Computed values

Compound & Space group & System & Functional & Average Al–O bond length over 3 bonds to the defect Al [Å] \\
\hline
cubic yttrium oxide & Ia$\bar{3}$ & Hf incorporated on the Y sublattice paired with Al incorporated on the Y sublattice (Hf$_{Y}$–Al$_{Y}$), q = 0, point group C1 & RPBE at r2SCAN's lattice & 1.839 \\